Relaxed structures from a DFT study of the aqueous cleavage of the Si-N bond of Si(OH)3-NHSiH3 (a cluster model of silicon nitride) by OH⁻; 4 further explicit waters

They can include metastable forms and fragments. Learned potentials proposed many of the starting structures.

The reactants' complex (16 H, 1 N, 8 O and 2 Si atoms, charge -1, singlet), relaxed in B3LYP-D4 in a continuum of water:
27
pbc="F F F"
O 0.015 0.301 0.778
Si 0.606 -0.998 0.047
O 2.256 -1.12 0.12
O 0.163 -2.43 0.753
N 0.074 -0.947 -1.603
Si -0.91 0.245 -2.365
O 3.399 1.258 -0.709
O 0.619 0.591 3.358
O -2.557 0.241 1.295
O 1.164 2.576 0.152
O -2.584 -2.485 1.094
H 2.626 1.826 -0.456
H 2.737 -0.323 -0.208
H -0.81 -2.545 0.863
H 0.371 -1.716 -2.204
H -0.304 1.604 -2.338
H -2.256 0.373 -1.743
H -1.094 -0.152 -3.785
H 3.45 1.319 -1.675
H 1.583 0.523 3.413
H 0.413 0.471 2.386
H -3.009 0.642 0.537
H -1.573 0.313 1.078
H 0.678 2.943 -0.602
H 0.674 1.724 0.385
H -3.044 -2.735 0.279
H -2.687 -1.499 1.154

The products' complex (16 H, 1 N, 8 O and 2 Si atoms, charge -1, singlet), relaxed in B3LYP-D4 in a continuum of water:
27
pbc="F F F"
O 0.021 1.428 -1.921
Si 1.058 0.964 -0.724
O 0.838 2.029 0.517
O 2.583 1.306 -1.301
N -2.534 0.436 -1.39
Si -3.051 0.851 0.218
O 0.891 -0.564 -0.296
O -0.953 -2.175 -1.309
O 2.875 -2.276 -0.71
O 0.346 -1.227 2.171
O 1.457 1.1 3.029
H -0.923 1.136 -1.777
H 1.118 1.737 1.418
H 2.937 0.691 -1.96
H -3.166 0.693 -2.151
H -3.168 2.328 0.308
H -2.018 0.363 1.16
H -4.361 0.265 0.616
H -0.242 -1.557 -0.964
H -0.637 -2.455 -2.18
H -2.235 -0.54 -1.514
H 3.623 -1.956 -0.186
H 2.145 -1.609 -0.545
H 0.526 -0.98 1.208
H -0.614 -1.142 2.273
H 2.404 0.95 3.175
H 1.079 0.203 2.835

An intermediate (16 H, 1 N, 8 O and 2 Si atoms, charge -1, singlet), relaxed in B3LYP-D4 in a continuum of water:
27
pbc="F F F"
O 1.32 0.764 -0.829
Si -0.233 1.289 -0.329
O -0.817 2.712 -1.051
O 0.469 2.188 1.061
N -1.159 0.322 0.813
Si -2.627 -0.496 0.396
O -0.97 0.353 -1.642
O 1.883 0.516 2.747
O 0.682 -1.815 1.582
O 1.991 -1.859 -0.901
O -0.282 -2.103 -2.575
H 2.019 1.099 -0.249
H -0.65 3.51 -0.531
H 1.073 2.903 0.815
H -1.112 0.637 1.782
H -2.411 -1.774 -0.324
H -3.602 0.317 -0.379
H -3.291 -0.838 1.688
H -1.234 0.894 -2.398
H 1.39 1.152 2.172
H 1.572 -0.359 2.433
H 1.221 -1.976 0.778
H 0.016 -1.154 1.28
H 1.798 -0.885 -0.938
H 2.945 -1.945 -1.043
H 0.571 -2.241 -2.119
H -0.562 -1.212 -2.239

An intermediate (16 H, 1 N, 8 O and 2 Si atoms, charge -1, singlet), relaxed in B3LYP-D4 in a continuum of water:
27
pbc="F F F"
O -1.493 -2.134 2.218
Si -0.85 -0.875 1.212
O 0.629 -1.576 1.009
O -1.975 -1.068 -0.039
N -0.246 0.755 0.128
Si -1.355 2.155 0.075
O -1.14 0.294 2.388
O -1.379 -0.952 -2.769
O 2.501 -0.615 -0.51
O 2.546 1.492 0.994
O 1.259 -0.094 -2.699
H -1.219 -3.022 1.953
H 1.35 -1.197 0.4
H -2.604 -1.782 0.139
H 0.655 1.068 0.531
H -1.188 2.823 -1.239
H -2.757 1.722 0.224
H -0.968 3.085 1.155
H -1.506 -0.078 3.203
H -1.615 -1.006 -1.817
H -0.443 -0.644 -2.766
H 3.278 -1.187 -0.576
H -0.007 0.445 -0.821
H 2.675 1.198 1.907
H 2.641 0.651 0.427
H 1.805 -0.305 -1.854
H 1.405 0.847 -2.874
